Simulation summary

crystal  space group  system  functional  density of states N(E) averaged over approximately EF ± 0.4 eV [states/eV per atom]
ordered W0.25Mo0.75N  P-3m1, No. 164  neutral molybdenum vacancy (V_Mo) (site 2 of 2), 32-site supercell  PBE  0.395